First-principles data

DFT-PBEsol run on GaAlB3N5 (R3m), at 20 GPa finished: volume = 7.3 Å³/atom
DFT-r2SCAN run on Sr2ScSbO6 (R-3, No. 148) finished: volume = 13.0 Å³/atom